DFT results

Crystal; System; Method; Remark; Total binding energy with respect to 2 isolated H atoms (positive = stable), with the charge state held at +1 [eV]; Total binding energy with respect to 2 isolated H atoms (positive = stable), with the charge state held at 0 [eV]; Total binding energy with respect to 2 isolated H atoms (positive = stable), with the charge state held at -1 [eV]; E_bind (positive = bound) referenced to 2 H atoms in vacuum, EF = EC of GaN [eV]
V_N + 2H defect close to the interface of Si3N4 on the polar faces of GaN; 6.0 Å deep in GaN, interface 2, N-face (000-1) GaN/Si3N4; HISS; "one site in one model; not checked against measurements"; 4.30; 3.99; 4.15; 4.15